ClV (q = +1) with two Sn atoms (one side, one back) and one side-site Ge in zinc-blende SiC under applied strain components of −0.8%, +2% and 0% by r2SCAN energies of spin-polarised determinants → singlet–triplet gap (E<sub>S</sub> − E<sub>T</sub>) 0.091 eV
diamond NV⁻ (back-site Si, ¹³C abundance 0.5%, ²⁹Si abundance 10%) by r2SCAN broken-symmetry total energies → singlet–triplet gap (E<sub>S</sub> − E<sub>T</sub>) 0.25 eV
3C-SiC:OV⁰ at ε = (+2, +2, −1.5)% by r2SCAN with broken-symmetry determinants → singlet–triplet gap (E<sub>S</sub> − E<sub>T</sub>) 0.17 eV